Computed values

Ti3NbC3H [R3m] | DFT (r2SCAN) | calculated VBM–CBM gap 0.00 eV
HP3-S2Si | hybrid DFT (HSE06) | calculated VBM–CBM gap 4.19 eV
Cu2Mg11S12 [P-3m1] | DD-r2SCANH with spin-orbit coupling | calculated VBM–CBM gap 3.40 eV
hexagonal NiO3Sr [P63/mmc, #194] | DFT (r2SCAN) | calculated VBM–CBM gap 1.67 eV
AsCd2F2SbSr2 [Pmma, #51] | hybrid DFT (HSE06) | calculated VBM–CBM gap 1.68 eV
Al2Hg5Te8 [I-4m2, #119] | hybrid DFT (HSE06) | calculated VBM–CBM gap 1.10 eV
NaLa2CuGa2Ta2O12 [P42/n] | DFT (r2SCAN) | calculated VBM–CBM gap 1.25 eV
CdGaPr [P-62m, #189] | DFT (r2SCAN) (remark: 4f levels left out) | calculated VBM–CBM gap 0.00 eV